Task: estimate the DFT-r2SCAN result for Ba3GeO5 [P4/ncc, No. 130].
Answer: bulk modulus 62 GPa

Q: What does DFT-r2SCAN give for Mg15AuHf8O32 [P1, No. 1]?
A: The bulk modulus is 139 GPa.

Q: What does DFT-r2SCAN give for CoAu2O5 [C2, No. 5]?
A: The bulk modulus is 108 GPa.

Task: estimate the DFT-r2SCAN result for rubidium platinocyanide (Rb2Pt(CN)4) [Imma, No. 74].
Answer: bulk modulus 19 GPa